## HgTl2PbBr4 (space group #12), -0.5% biaxial strain parallel to (100)
r²SCAN results
effective mass of electrons: 0.35 m₀

## Y3AsS3 (space group #8), lattice fixed to that of In3AsS3
evGW0@r²SCAN results
computed energy gap: 2.7 eV

## CaGd3Se4 (space group #65)
GGA-PBEsol results
remark: not the ground state
speed of sound (longitudinal, polycrystalline): 4.239 km/s
v_t (polycrystal): 2.463 km/s
elastic-constant Debye temperature T_D: 281.7 K

## anti-CdCl2-type diyttrium carbide, [0001]–[11-20] shear strain: +1.8%
GGA-PBEsol results
density of states N(E) averaged over approximately E_F ± 0.2 eV: 0.930 states/eV per atom
⟨v_F⟩: 2.299 10⁵ m/s
total energy per atom referenced to zero strain: 0.241 meV/atom
shearing stress: 0.205 GPa

## Mn6ZnSnN2 (space group #123), +1% strain applied along the [100] axis
PET-OMat-S (machine-learned potential) results
volume: 12 Å³ per atom

## NaBaZnBi (space group F-43m)
GGA-PBEsol results
ν_VRH: 0.303
speed of sound (longitudinal, polycrystalline): 2.701 km/s
v_t (polycrystal): 1.435 km/s
elastic-constant Debye temperature T_D: 151.4 K

## YCuSi (space group P4/nmm), at 3 GPa
AM05 results
density of states N(E) averaged over approximately E_F ± 0.2 eV: 0.400 states/eV per atom

## Ni3RhPt4 (space group #139)
GGA-PBEsol results
density of states N(E) averaged over approximately E_F ± 0.2 eV: 1.524 states/eV per atom
spin polarization around the Fermi energy: -44.57 %
maximum local spin moment: 0.762 Bohr magnetons

## MgTaIr2 (space group #225)
PET-OMat-S (machine-learned potential) results
volume: 16 Å³ per atom

## IrRuZnGa (space group #216), -2% biaxial strain parallel to (110)
PBEsol+DMFT results
long-time d-shell moment in the paramagnet (maximum over sites): 0.216 Bohr magnetons
instantaneous d-shell moment (maximum over sites): 1.429 Bohr magnetons
quasiparticle mass enhancement: 1.167

## Ba3Nb2ZrO9 (space group #164)
PBEsol+DMFT results
long-time d-shell moment in the paramagnet (maximum over sites): 0.258 Bohr magnetons
instantaneous d-shell moment (maximum over sites): 1.477 Bohr magnetons
quasiparticle mass enhancement: 1.264

## IrPt4Ni3 (space group #139)
BEEF-vdW results
E_f: 0.0 eV atom⁻¹

## TiPt9Cu2 (space group #123)
r²SCAN results
computed energy gap: 0.0 eV

## BaCu3O4 (space group #65)
r²SCAN results
remark: doubtful
maximum local spin moment: 0.526 Bohr magnetons
density of states N(E) averaged over approximately E_F ± 0.2 eV: 0.406 states/eV per atom

## Co5Ni3Pt2 (space group Amm2)
GGA-PBEsol results
lattice constant a: 4.080 Å
lattice constant b: 2.579 Å
cell parameter along the c axis: 21.90 Å
crystal density: 12.41 g cm⁻³
nearest-neighbor distance averaged over all atoms: 2.474 Å

## ZrVMo2N4 (space group #156)
optPBE-vdW results
density of states N(E) averaged over approximately E_F ± 0.2 eV: 0.490 states/eV per atom